{"compound": "film of NiZn on GaSb(110)", "method": "r2SCAN with HSE06 band edges", "remark": "this method failed its lab check", "n-type Schottky barrier [eV]": 0.34, "p-type Schottky barrier [eV]": 0.19}
{"compound": "Pm-3m SrMg(100) on P-4m2 HgCdTe2(001) [zincblende (100)]", "method": "r2SCAN+rVV10 with HSE06 band edges", "remark": "this method failed a lab check: a barrier's change between two metals on one substrate", "n-type Schottky barrier [eV]": -0.43, "p-type Schottky barrier [eV]": 0.86}
{"compound": "SrBi2O4(100) with a Ru2Si(010) overlayer", "method": "r2SCAN+rVV10 with HSE06 band edges", "remark": "this method failed a lab check: a barrier's change between two metals on one substrate", "n-type Schottky barrier [eV]": 0.93, "p-type Schottky barrier [eV]": 2.60}
{"compound": "film of RuB2 on Si(100)", "method": "r2SCAN with HSE06 band edges", "remark": "this method failed its lab check", "n-type Schottky barrier [eV]": 0.61, "p-type Schottky barrier [eV]": 0.51}
{"compound": "P21/c MoO2(10-1) on P42/mnm MgH2(100)", "method": "r2SCAN+rVV10 with HSE06 band edges", "remark": "this method failed a lab check: a barrier's change between two metals on one substrate", "n-type Schottky barrier [eV]": 2.54, "p-type Schottky barrier [eV]": 2.34}
{"compound": "NiB on β-Ga2O3(001)", "method": "r2SCAN with HSE06 band edges", "remark": "this method failed its lab check", "n-type Schottky barrier [eV]": 0.50, "p-type Schottky barrier [eV]": 3.68}
{"compound": "interface between Sb(0001) and X1 oxyorthosilicate-structured La2SiO5(−101)", "method": "r2SCAN+rVV10 with HSE06 band edges", "n-type Schottky barrier [eV]": 3.65}
{"compound": "SrMg2Sb2(0001) with a PtAl(111) overlayer", "method": "r2SCAN+rVV10 with HSE06 band edges", "remark": "this method failed a lab check: a barrier's change between two metals on one substrate", "n-type Schottky barrier [eV]": 0.55, "p-type Schottky barrier [eV]": 0.74}